Simulation summary

Within r²SCAN on r²SCAN+rVV10 geometries, a C atom (in C4H10AlO4; bonded to 3 H and O) of the adsorbed product of the step O-AlMe(OiPr)* + O3 → O-Al(OiPr)(OOOMe)* (earlier: AlMe2(OiPr) monomer binds at O-H and loses Me as CH4) on surface-hydroxylated (0001) α-Al₂O₃ (areal density of bridging OH = 15.3 nm⁻²) (adsorbed at a surface density of 0.73 × 10¹⁴ per cm²) (remark: the product may have lower forms) is found to have a Bader charge of C (ground state) of 0.51 e, a Bader charge of C (with the core hole, counting its charge) of -0.59 e and an adsorbate's gain of Bader electrons with the core hole (which overstates the charge transfer) of 0.07.
Within r²SCAN on r²SCAN+rVV10 geometries, a C atom (in C2H6In; bonded to 3 H and In; one of 2 alike) of reacted InMe3 (split into C2H6In (on Ge) and CH3 (on Ge)) on hydrogen-passivated Ge(100)-2×1 surface with a single H on every dimer atom (adsorbed at a surface density of 0.78 × 10¹⁴ per cm²) (remark: other products may be lower) is found to have a Bader charge of C (ground state) of -0.40 e, a Bader charge of C (with the core hole, counting its charge) of -1.22 e and an adsorbate's gain of Bader electrons with the core hole (which overstates the charge transfer) of 0.34.